DFT results

When trigonal Hf$_{3}$Pd$_{12}$Ti in P$\bar{3}$m1, trigonal is calculated with SevenNet-0 (machine-learned potential), the elastic constant C44 is 30.17 GPa, the Poisson's ratio (Hill average) is 0.393, the longitudinal speed of sound in a polycrystal is 4.321 km/s, the transverse speed of sound in a polycrystal is 1.818 km/s and the elastic Debye temperature is 243.0 K. When cubic AlPd$_{3}$ in Pm$\bar{3}$m, cubic is calculated with GGA-PBEsol, the elastic constant C44 is 96.58 GPa, the Poisson's ratio (Hill average) is 0.351, the longitudinal speed of sound in a polycrystal is 5.238 km/s, the transverse speed of sound in a polycrystal is 2.511 km/s and the elastic Debye temperature is 346.8 K. When MnPtTe in R3m is calculated with SevenNet-0 (machine-learned potential), the elastic constant C44 is 6.38 GPa, the highest zone-centre vibration of the computed cell is 158.5 cm⁻¹, the Poisson's ratio (Hill average) is 0.475, the longitudinal speed of sound in a polycrystal is 3.217 km/s, the transverse speed of sound in a polycrystal is 0.702 km/s and the elastic Debye temperature is 86.72 K. We ran r2SCAN meta-GGA on K3TeF in Pm-3m and found that its elastic constant C44 is 14.22 GPa, its Poisson's ratio (Hill average) is 0.225, its longitudinal speed of sound in a polycrystal is 3.845 km/s, its transverse speed of sound in a polycrystal is 2.289 km/s and its elastic Debye temperature is 245.5 K. We ran MACE-MPA-0 (machine-learned potential) on tetragonal Pt$_{2}$Sc$_{3}$Zr in P4/mmm, tetragonal and found that its elastic constant C44 is 53.72 GPa, its Poisson's ratio (Hill average) is 0.330, its longitudinal speed of sound in a polycrystal is 4.124 km/s, its transverse speed of sound in a polycrystal is 2.077 km/s and its elastic Debye temperature is 257.4 K. When trigonal Eu$_{2}$O$_{2}$Te in P$\bar{3}$m1, trigonal is calculated with MACE-MPA-0 (machine-learned potential), the elastic constant C44 is 31.25 GPa, the Poisson's ratio (Hill average) is 0.371, the longitudinal speed of sound in a polycrystal is 3.425 km/s, the transverse speed of sound in a polycrystal is 1.549 km/s and the elastic Debye temperature is 186.9 K. When rhombohedral C$_{3}$NV$_{6}$ in R3, rhombohedral is calculated with PET-MAD-S 1.6 (machine-learned potential), the elastic constant C44 is 145.8 GPa, the Poisson's ratio (Hill average) is 0.281, the longitudinal speed of sound in a polycrystal is 8.418 km/s, the transverse speed of sound in a polycrystal is 4.644 km/s and the elastic Debye temperature is 715.3 K. We ran PET-OMAD-S (machine-learned potential) on rhombohedral Bi$_{4}$CdGa$_{4}$Se in R3m, rhombohedral and found that its elastic constant C44 is 14.23 GPa, its Poisson's ratio (Hill average) is 0.327, its longitudinal speed of sound in a polycrystal is 3.011 km/s, its transverse speed of sound in a polycrystal is 1.527 km/s and its elastic Debye temperature is 162.2 K.